vacancy-compensated Cr-doped HfO2 (monoclinic, P21/c) with 12.5% Cr on cation sites and 3.12% vacancies on O sites, zero pressure, one Hf28Cr4O62 SQS | DFT-LDA (remark: the gap is narrow, which makes responses unsure) | mean strain-clamped static permittivity, electronic plus ionic: 17.0 | smallest principal static relative permittivity, strain-clamped: 14.6 | intermediate principal value of the clamped static dielectric tensor: 17.8 | highest principal component of the static clamped-strain permittivity: 18.7